{"compound": "FePt2O6", "space_group": "P-31m", "method": "r2SCAN", "Fe-3d N(E_F) per eV per Fe atom": 0.15, "Pt-5d N(E_F) per eV per Pt atom": 0.62, "O-2p N(E_F) per eV per O atom": 0.39}
{"compound": "CaFeF₄", "space_group": "C2/c, #15", "method": "r²SCAN+U", "ΔE_f [eV atom⁻¹]": -3.37}